Calculated properties

r²SCAN on HSE06 geometries gives Si-site Ge paired with C-site B in 4H-carborundum (4H polytype, charge +1, spin 1, on the hexagonal site of Si and the quasi-cubic site of C, about C1 symmetry, nucleus: C with 4 Si at 1.89 to 1.90 Å, 3.04 Å from the atom with the most spin) (remark: the ground state is unsure) a net spin within the atom's Voronoi cell of 0.111 electrons.

DD-PBE0 on HSE06 geometries predicts that a vacancy on the O sublattice paired with Hf-site Zr in monoclinic hafnium dioxide (space group P21/c, no. 14) (charge -1, spin 1/2, on the O site with 4 Hf at a mean 2.20 Å, about C1 symmetry, nucleus: Hf with 7 O at 2.05 to 2.26 Å, 3.41 Å from the atom with the most spin) has a net spin within the atom's Voronoi cell of 0.003 electrons.